α-Al2O3, Ni_i, charge +2, spin 1, about S6 symmetry, nucleus: Ni with 6 O at 1.97 Å and 2 Al at 2.24 Å, part of the defect and with the most spin by DFT-HSE06 (remark: transition-metal guests' couplings missed their lab check; much of the isotropic part may be the PAW potential's error; the orbital term is left out, and may be large) → isotropic ⁶¹Ni hyperfine coupling a 74.7 MHz